Simulation summary

Hf2TaC2N in P4/nmm, (110) surface / r2SCAN / surface energy σ 1.72 J/m^2
orthorhombic FeNi2Au in Immm / r2SCAN (remark: the magnetic order is undecided) / magnetic moment 1.12 μB per atom
Cr3CoNiGeC in F-43m / r2SCAN / ΔHf -0.06 eV/atom
NiWSiO6 in I41/amd / r²SCAN+U / magnetic moment 0.00 μB per atom